{"compound": "hexagonal titanium cobalt silicide TiCoSi", "space_group": "P-62m, hexagonal", "system": "+1% biaxial strain in the (0001) plane", "method": "SevenNet-0 (machine-learned potential)", "strain energy Es [meV per atom]": 1.381, "average of the two in-plane principal stresses (tension taken as positive) [GPa]": 1.629}
{"compound": "Ge3Cl8", "space_group": "P21/c", "system": "-0.8% uniaxial strain along [010]", "method": "rev-vdW-DF2", "hole conductivity effective mass (directional harmonic mean) [m₀]": 1.414, "strain energy Es [meV per atom]": 0.198, "tension-positive uniaxial stress [GPa]": -0.311}
{"compound": "2H-SnS2", "space_group": "P-3m1, trigonal", "method": "PBE+D3(BJ)", "length of lattice vector a [Å]": 3.667, "c [Å]": 5.799, "density [g/cm^3]": 4.495, "nearest-neighbor distance averaged over all atoms [Å]": 2.582, "shortest Sn–neighbor distance in the first coordination shell [Å]": 2.582, "largest Sn–ligand distance in the first coordination shell [Å]": 2.582, "observed": "a = 3.645 Å (CdI2 type (C6)), density = 4.5 g/cm³ (berndtite, synthetic)"}
{"compound": "cubic Ba-Pt compound BaPt2", "space_group": "Fd-3m, cubic", "method": "r²SCAN", "Poisson's ratio νH in the Hill approximation": 0.339, "longitudinal wave speed cL in a polycrystal [km s⁻¹]": 3.509, "shear sound speed (polycrystalline) [km s⁻¹]": 1.730, "Debye temperature from elastic wave velocities [K]": 207.8}
{"compound": "YSc5In2N8", "space_group": "R3m", "system": "+4.5% uniaxial strain along [11-20], other dimensions held", "method": "r²SCAN", "remark": "doubtful", "electron band mass [m₀]": 0.58}
{"compound": "monoclinic Ga2B3N3P2", "space_group": "Cm, monoclinic", "system": "at 5 GPa", "method": "GGA-PBE", "electron band mass [m₀]": 0.41}
{"compound": "monoclinic SnGeGaSb3Te8", "space_group": "Pm, monoclinic", "method": "PET-OMat-S (machine-learned potential)", "minimum optical phonon frequency ω_min at the Γ point (imaginary modes negative) [cm-1]": 15.82}
{"compound": "cubic Fe-Co-Ni compound FeCoNi2", "space_group": "F-43m, cubic", "method": "GGA-PBE", "length of lattice vector a [Å]": 5.642, "density [g/cm^3]": 8.586, "nearest-neighbor distance averaged over all atoms [Å]": 2.443}